DFT results

Zn2SSe in P3m1, neutral copper at an interstitial site (Cu_i), under +1% of biaxial strain in the (0001) plane, 36-atom cell, from the pure elements by PBE (remark: doubtful) → formation energy E_f 2.48 eV
Ti3Mo3C2P4 in P-3m1, neutral titanium self-interstitial (Ti_i), 48-atom cell, from the pure elements by PET-OMAD-S (machine-learned potential) → formation energy E_f 2.84 eV
Ge3SiO8 in C2, neutral vacant oxygen site (VO) (site 3 of 4), 24-atom cell, from the pure elements by PBE+D3 (remark: doubtful: it includes the strain energy of another functional's geometry) → formation energy E_f 3.91 eV
ZrNCl, neutral N vacancy in a sheet, 24-atom cell, from the pure elements by PBEsol → formation energy E_f 3.31 eV